Calculated properties

1. hydrogenated amorphous carbon (a-C:H) with 36% H (modelled as C96H54), reaction C=C + HBr → C(Br)-CH of one molecule with one C=C bond, at one 1.35 Å bond picked for a low transition state, with the attacked C bonded to 1 H and 2 C, and the double bond's other C to 1 H and 2 C at angles of 118° and 125° to the bond: r2SCAN+rVV10 (remark: the glass is a bond-switching model) ZPVE contribution to the reaction energy ΔEr (w.r.t. the gas-phase reactant and guest-free glass) 0.18 eV
2. Co at the Σ7 (321)[-111] symmetric tilt grain boundary in fcc Cu, substituting for Cu, 4.18 solute atoms per nm²: PBEsol + Landauer transport (remark: the same calculation in r2SCAN missed its lab check on pure metals' clean boundaries; the solute hardly binds there; the solute's site lies off the boundary plane; the functionals differ widely on the added resistance; what a magnetic solute adds depends strongly on the functional; may not be converged) change in specific resistance relative to the clean grain boundary 0.32 fΩ m², area-specific resistance 0.476 fΩ m², mean electron reflectance 35.3 %, Landauer conductance per unit area 0.7418 ×10¹⁵ S/m²
3. Si dangling bond with N, N, O back bonds plus an extra SH, near the interface of Si4O5N2 and Si(001), 4.1 Å into the amorphous Si4O5N2 from interface 1: hybrid DFT (HSE06) (remark: one site in one model) total spin magnetization in charge state 0 0.00 Bohr magnetons
4. amorphous InGaZnO4 surface carrying 6.9 × 10¹⁴ OH/cm², band of the umbrella of CH3 bonded to Ga (one mode per cell) at the reacting site after the step O-GaMe2* + H2O → O-GaMe(OH)* + CH4 (earlier: GaMe3 binds at O-H and loses Me as CH4), 1.2 nm² cell: rev-vdW-DF2 (remark: not checked against measurements; one small patch, and a learned potential made the glass; the product may have lower forms) infrared intensity I⊥ (per cell, field perpendicular to the surface plane) 1.4 km/mol
5. In-Ga-Zn oxide (amorphous, 3:1:1 metal atomic ratio), In atom (bonded to 5 O; to 6 O without the defect; 2.73 Å from the defect) at an O vacancy holding one H (charge +1; as H on metal; the missing O was bonded to 2 In and 2 Zn; nearest metals Zn at 1.7 Å, Zn at 1.8 Å, In at 2.5 Å, In at 2.7 Å and Zn at 3.6 Å): DFT (r2SCAN) (remark: such values missed their lab check, which had only other elements; a learned potential made the glass) nuclear quadrupole interaction constant C_Q(¹¹⁵In) 177 MHz, η (EFG) 0.44
6. gaseous Hf(tBu)Cl3, name: (tert-butyl)trichlorohafnium: G0W0@ωB97X-D3(BJ)//ωB97X-D3(BJ) (remark: not checked against measurements) vertical ionization energy from occupied level 1 (counted from the HOMO, degenerate levels as one) 9.2 eV, vertical ionization energy from occupied level 2 (counted from the HOMO, degenerate levels as one) 12.0 eV, vertical ionization energy from occupied level 3 (counted from the HOMO, degenerate levels as one) 12.2 eV, vertical ionization energy from occupied level 4 (counted from the HOMO, degenerate levels as one) 12.5 eV, vertical ionization energy from occupied level 5 (counted from the HOMO, degenerate levels as one) 13.1 eV, vertical ionization energy from occupied level 6 (counted from the HOMO, degenerate levels as one) 13.5 eV
7. SiI2 adsorbate on the Si termination of HfSi(210) (axis convention b < c < a): RPBE//rev-vdW-DF2 (remark: the same calculation in rev-vdW-DF2 missed its lab check) binding energy to the surface (negative if bound) -2.14 eV, ΔE_form with HI, SiH4 and H2 gases as the energy reference -2.17 eV
8. monoclinic Ga2O3, Be–vacancy complex (Be_Ga–v_O), charge 0, spin 1/2, on the Ga site with 4 O at a mean 1.84 Å and the O site with 3 Ga at a mean 1.91 Å, about Cs symmetry, nucleus: Ga with 4 O at 1.83 to 1.88 Å, 3.42 Å from the atom with the most spin: PBEsol on HSE06 geometries (remark: this charge is never the stable one) e²qQ/h for ⁶⁹Ga 17.2 MHz, N↑ − N↓ in the atom's Voronoi cell 0.016 electrons
9. Zr(NMe2)4 adsorbed on hydroxylated bixbyite In2O3(111), with 3.4 bridging OH per nm², coverage 0.56 per nm², reacted: ZrC8H25N4 (with H from the surface, on In and O): rev-vdW-DF2//r2SCAN+rVV10 (remark: not checked against measurements; other products may be lower) adsorption energy of the reacted state relative to the gas-phase molecule (negative if exothermic) -2.31 eV
10. amorphous In-Zn oxide (In:Zn = 5:1), O atom (bonded to 3 In; 3.96 Å from the defect) at interstitial H (charge +1; as a hydroxyl; nearest metals In at 2.6 Å, In at 2.6 Å, In at 2.6 Å, In at 2.8 Å and In at 3.4 Å): HSE06 on r2SCAN geometries (remark: such values missed their lab check; a learned potential made the glass) ¹⁷O quadrupole coupling C_Q (eQV_zz/h) 5.62 MHz
11. gas-phase reaction [Zn(CF3)2]2 → 2 Zn(CF3)2: a collision-limit estimate on CCSD(T)//PBE0-D3(BJ) (remark: not checked against measurements; the dimer is a loose pair) common logarithm of an upper bound on the high-pressure-limit rate constant in s⁻¹ at 200 °C 12.0
12. amorphous In-Ga-Zn oxide (In:Ga:Zn = 5:1:6), Zn atom (bonded to 4 O; 3.74 Å from the defect) (the higher in coupling of 2 such) at interstitial H (charge -1; as a hydroxyl; nearest metals Zn at 2.5 Å, Zn at 2.6 Å, Ga at 2.7 Å, In at 2.7 Å and In at 2.8 Å): HSE06 on r2SCAN geometries (remark: such values missed their lab check; a learned potential made the glass; it may ionize in a larger cell; metals trap two of the electrons, and in HSE06 such forms are almost never as stable as charge +1; includes a lasting rearrangement of the glass) ⁶⁷Zn quadrupolar coupling constant C_Q 28.5 MHz